Computed values

| Compound | Symmetry | System | Theory | Remark | DSS [MHz] | Magnitude of the spin-spin contribution to the fine-structure parameter E [MHz] |
|---|---|---|---|---|---|---|
| 4H-SiC | - | pair made of vanadium replacing Si and Mg replacing Si, 4H, charge state +1, S = 1, Si(h) and Si(k) sites, approx. Cs symmetry | DD-PBE0 on HSE06 geometries | such values missed their lab check; not corrected for spin contamination | 1335 | 186 |
| α-Al2O3 | - | Cd_Al center, charge state +1, total spin 1, approximate point group C3 | hybrid DFT (HSE06) | such values missed their lab check; not corrected for spin contamination; values under 150 MHz may be the supercell's | 5 | 0.00 |
| monoclinic ZrO2 | P2_1/c | Mg_Zr–C_O center, defect charge 0, spin quantum number 1, O lattice site coordinated to 3 Zr, ⟨d⟩ = 2.09 Å, point symmetry approx. C1 | PBEsol on HSE06 geometries | such values missed their lab check; not corrected for spin contamination; values under 150 MHz may be the supercell's | 12701 | 113 |